Computed values

[r²SCAN with HSE06 band edges] TaSi2 on BP(001) (remark: this method failed a lab check: a barrier's change between two contacts on one III–V crystal; this method failed a lab check: a barrier's change between two nitrides or other such compounds on Si or Ge): electron barrier = 1.15 eV, hole barrier = 0.79 eV
[r²SCAN+rVV10 with HSE06 band edges] P-4m2 Ga2AsP(100) [zincblende (110)] on P4mm BaTiO3(110): valence offset (film less substrate) = 3.33 eV, conduction offset (film less substrate) = 1.80 eV
[r²SCAN] substitutional Zn on the Al, Ga or In site at the In0.5Al0.5As/In0.5Ga0.5As(001) heterointerface, 1.44×10¹⁴ atoms/cm²: energy relative to the main interface site (in place of Ga, in the second atomic layer of In0.5Ga0.5As) = 0.03 eV, energy relative to the main interface site (in place of In, in the interior of In0.5Al0.5As) = 0.21 eV, energy relative to the main interface site (in place of Al, in the interior of In0.5Al0.5As) = 0.15 eV
[r²SCAN+rVV10] orthorhombic CaAg(010)/tetragonal Y2BiO2(101): work of separation = 1.32 J/m², shortest distance across = 2.26 Å, contact potential = -0.75 eV
[r²SCAN with HSE06 band edges] largely disordered MoTl on a HfO2 substrate, interfacial oxygen 4.5 nm⁻² (remark: a learned potential made the glass; doubtful): hole barrier = 3.404 eV
[r²SCAN+rVV10 with HSE06 band edges] olivine-type BeAl2O4(100) covered by Ir(111): electron barrier = 5.67 eV
[r²SCAN+rVV10 with HSE06 band edges] ferroelectric orthorhombic ZrO2(210) covered by rhombohedral CaPdF6(01-12): valence offset (film less substrate) = -2.21 eV, conduction offset (film less substrate) = -3.27 eV
[r²SCAN+rVV10 with dielectric-dependent hybrid r²SCAN band edges] P-4m2 AlGaAs2(100) [zincblende (110)] on F-43m AlP(110) (remark: not checked against measurements): valence offset (film less substrate) = 0.96 eV, conduction offset (film less substrate) = 0.27 eV